DFT results

alpha-gallium(III) nitride, nearest-neighbor Hᵢ–Mn_Ga pair, spin-polarized, total moment 4 μB at charge state +1 and 5 μB at charge state 0 by r2SCAN meta-GGA (remark: from an extrapolated curve; such barriers missed their lab check, and real ones can be far lower) → classical capture barrier from the configuration-coordinate curves (hole capture at charge 0) 0.06 eV
O vacancy near the Si(001)/SiO₂ boundary (model no. 3), 0.1 Å into the amorphous SiO2 from interface 1, total charge 0, reaction: Si-Si + H2O → Si-OH + H-Si by RPBE + transition-state theory with a kT/h prefactor (remark: one path at one site in one model; not checked against measurements) → log10 of the zero-point-corrected forward rate per second (at 125 °C) -6.8, log10 of the zero-point-corrected forward rate per second (at 400 °C) 1.5, log10 of the zero-point-corrected reverse rate per second (at 125 °C) -13.9, log10 of the zero-point-corrected reverse rate per second (at 400 °C) -2.7
isolated Cu adatom on Pt(111) covered with 0.25 ML of O by DFT (PBEsol) (remark: not checked against measurements; the added element's arrangement is assumed) → hopping diffusion barrier in the easiest direction 0.252 eV
α-cristobalite SiO2(101) with 4.9 single silanols per nm², reaction O-H* + AlH3(NEtMe2) → O-AlH2(NEtMe2)* + H2 (first ligand exchange), 1.63 nm² cell by HSE06-D3(BJ)//r2SCAN+rVV10 with a ωB97M-V cluster correction (remark: not checked against measurements) → adsorption energy before reaction (negative if bound) -0.91 eV, reaction energy (from the separated reactants to the separated products) -2.22 eV, reaction energy (from the separated reactants to the adsorbed products, before desorption) -2.31 eV, desorption energy of the gaseous product 0.09 eV